With r2SCAN, we obtain for Ba3Sc2O6 (I4/mmm) a volume of 16.8 Å³/atom.
With r²SCAN+U+rVV10, we obtain for Cu7Mn11O24 (P1) a shear modulus of 58 GPa and a Young's modulus of 156 GPa.